Calculated properties

Ga1 S2 Sb3 Se2 Te2, isolated sheet by PBEsol (remark: doubtful: the cell and its end members may not have kept one structure) -> E$_{mix}$ (reference: Sb$_{3}$GaSe$_{4}$Te$_{2}$ and Sb$_{3}$GaS$_{4}$Te$_{2}$ sheets of the same type) 12.11 meV/atom